Simulation summary

crystal & symmetry & case & method & remark & result \\
\hline
an extra Ag atom in amorphous Ru50Zr50 & - & relaxed from the largest voids, mean over sites & r2SCAN & a learned potential made the glass & Bader partial charge of silver at the transition state of the lowest-activation-energy hop -0.90 e; volume assigned to silver by Bader partitioning at the transition state of the lowest-activation-energy hop 20.9 Å^3; magnetic moment on Ag at the transition state for the lowest-energy-barrier hop 0 μB; NN distance of Ag (saddle point, lowest-barrier hop) 2.63 Å \\
interstitially incorporated Ag in amorphous Si4O5N2 & - & for q = +1, averaged over cells with only the lowest-energy site of each counted & r2SCAN & a learned potential made the glass & Bader charge of Ag 0.67 e; total spin moment M_tot 0.0 μB \\
interstitially incorporated Ag in amorphous Ta2O5 & - & for q = +1, averaged over cells with only the lowest-energy site of each counted & r2SCAN & a learned potential made the glass & Bader charge of Ag 0.74 e; total spin moment M_tot 0.0 μB \\
hexagonal Pd2Si (palladium silicide) & No. 189 & silver interstitial & r2SCAN & - & Bader charge on Ag -0.05 e; Ag site moment, m(Ag) 0 μB; relaxation volume ΔV_rel 20.1 Å^3; shortest Ag-Si interatomic distance 2.55 Å; shortest Ag-Pd interatomic distance 2.61 Å \\
an extra Ag atom in amorphous SiBCN with 8% H & - & charge +1, mean over cells & r2SCAN & the glass is a bond-switching model & Bader charge on the silver (Ag) atom at the migration transition state 0.59 e; total spin magnetic moment at the top of the migration barrier 0.0 μB; nearest-neighbor distance of Ag at the transition state of migration 2.26 Å; deformation energy of the glass at the diffusion transition state 0.48 eV \\
an extra Ag atom in amorphous InGaZnO4 & - & charge +2, mean over cells' lowest sites & r2SCAN & a learned potential made the glass & Bader charge of Ag 0.93 e; total spin moment M_tot 1 μB \\